Computed values

Task: estimate the DFT-HSE06 result for oxygen vacancy (V_O) close to the interface between amorphous Al2O3 and amorphous InGa3Zn2O8 (distance to interface 1 = 1.2 Å, in a-Al2O3, nearest neighbors 2 × Al, 1 × Ga) (remark: one site in one model; this method missed its lab check).
Answer: isotropic hyperfine coupling constant A_iso of the 69Ga nucleus with the most spin density, charge state +1 3615.9 MHz